compound & space group & case & method & remark & result \\
\hline
orthorhombic HfO₂ & Pca2₁ & Sc–F defect pair (Sc_Hf–F_O), charge +1, spin 1/2, on the O site with 3 Hf at a mean 2.10 Å, about C1 symmetry, nucleus: Hf with 7 O at 2.03 to 2.24 Å, 2.24 Å from the atom with the most spin & HSE06 hybrid DFT & a lower, rearranged state exists; the electron may be partly the host's own & net spin on the atom (in its Voronoi cell) -0.012 electrons; net p spin on the atom (in its PAW sphere) -0.001 electrons; net d spin on the atom (in its PAW sphere) -0.012 electrons \\
amorphous oxide of In and Zn in the atomic ratio 2:1 & - & Zn atom (bonded to 4 O; 3.10 Å from the defect) at an O vacancy holding one H (charge -1; as H on metal; the missing O was bonded to 3 In; nearest metals In at 1.9 Å, In at 2.0 Å, In at 2.7 Å, Zn at 3.0 Å and Zn at 3.1 Å) & HSE06 on r2SCAN geometries & such values missed their lab check; a learned potential made the glass; it may ionize in a larger cell; metals trap two of the electrons, and in HSE06 such forms are almost never as stable as charge +1 & quadrupole coupling C_Q of ⁶⁷Zn 29.0 MHz \\